Computed values

formula, space group, functional, remark, longitudinal wave speed c_L in a polycrystal [km/s], transverse wave speed c_T in a polycrystalline solid [km/s], elastic Debye temperature θ_D [K]
Cd6TiO8, "Fm-3m, #225", SevenNet-0 (machine-learned potential), -, 5.090, 2.341, 325.9
Ce3FeN, "Pm-3m, #221", MACE-MPA-0 (machine-learned potential), not the ground state, 3.578, 1.649, 196.2